First-principles data

## aqueous [Au(C2H4NO2)(OH)]⁻, linear, singlet, ligand bound by 1 amine N; ligand, in any protonation state: glycinate
B3LYP-D4/C-PCM with no outer waters results
r(Au–N_amine): 2.073 Å
Au–OH distance: 2.018 Å